Simulation summary

compound & symmetry & case & theory & remark & result & expt. \\
\hline
C$_3$GeO$_8$ & #5 & +2% uniaxial strain along [100] & GGA-PBEsol & - & hole conductivity effective mass (directional harmonic mean) 2.008 m₀; E$_{strained}$ − E$_{unstrained}$ 1.213 meV/atom; applied uniaxial stress (σ > 0 for tension) 2.560 GPa & - \\
15R-ZnS & R3m & +3.38% shear strain between [1-100] and [0001] & BLYP & - & hole conductivity effective mass (directional harmonic mean) 0.415 m₀; E$_{strained}$ − E$_{unstrained}$ 2.116 meV/atom; shear stress τ 0.923 GPa & unstrained ZnS (phase not stated): hole mass 0.58 m_e \\
orthorhombic ZnSiN2 & Pna21 & -1% uniaxial strain along [001] & GLLB-SC & - & hole conductivity effective mass (directional harmonic mean) 1.230 m₀ & - \\
AlGa$_2$InO$_6$ & #146 & - & GGA-PBEsol & doubtful & hole conductivity effective mass (directional harmonic mean) 1.666 m₀ & - \\
AlAsGaSb & #156 & -2% biaxial strain in the (0001) plane & SCAN & - & hole conductivity effective mass (directional harmonic mean) 0.160 m₀ & - \\
GeC & R-3m & at 4.5 GPa & PBE+D3(BJ) & - & hole conductivity effective mass (directional harmonic mean) 0.753 m₀ & - \\
ZrSn3S8 & R-3m & - & WC & - & hole conductivity effective mass (directional harmonic mean) 0.950 m₀ & - \\
aluminium chloride & #12 & - & r²SCAN & - & hole conductivity effective mass (directional harmonic mean) 1.568 m₀ & - \\
CdCl$_4$Hg & #115 & - & PBE+D3(BJ) & doubtful & hole conductivity effective mass (directional harmonic mean) 0.942 m₀ & - \\
C$_2$SiTi & #156 & at 6 GPa & GLLB-SC & - & hole conductivity effective mass (directional harmonic mean) 0.691 m₀ & - \\
vacancy-ordered double perovskite Rb2PtBr6 & Fm-3m & - & GLLB-SC & doubtful & hole conductivity effective mass (directional harmonic mean) 1.525 m₀ & - \\
Al6InN7 & R-3m & at 6 GPa & GGA-PBEsol & - & hole conductivity effective mass (directional harmonic mean) 0.702 m₀ & - \\
PTO & #38 & on the lattice of BaTiO3 & RPBE & - & hole conductivity effective mass (directional harmonic mean) 0.580 m₀ & - \\
Ca$_2$H$_3$O$_6$P & #189 & +1.2% uniaxial strain along [0001] & GGA-PBEsol & doubtful & hole conductivity effective mass (directional harmonic mean) 1.363 m₀ & - \\
GeO$_8$Si$_3$ & #143 & - & PBE+D3(BJ) & - & hole conductivity effective mass (directional harmonic mean) 1.924 m₀ & - \\
LuAlO3 & R3c & - & LDA & - & hole conductivity effective mass (directional harmonic mean) 1.771 m₀ & - \\